Computed values

Au grain boundary diffusion along the Σ9 (221)[1-10] symmetric tilt boundary in fcc Cu was studied in DFT-PBEsol (remark: the same calculation in r2SCAN missed its lab check), where its activation energy including any defect formation (along [11-4]) equals 1.15 eV.